Simulation summary

ωB97M-V/SMD//B3LYP-D4 with no outer waters run on [Mn(C5H7O2)(OH)(H2O)2](aq), distorted trigonal bipyramidal, sextet, ligand bound by 2 carbonyl O; ligand, in any protonation state: acetylacetonate finished: lowest Wiberg bond order from Mn to the ligand's carbonyl O = 0.19, highest Wiberg bond order from Mn to the ligand's carbonyl O = 0.21, WBI of the Mn–O(hydroxide) bond = 0.34, lowest Mn–H2O bond order (Wiberg) = 0.12, largest Wiberg index between manganese and any aqua ligand = 0.14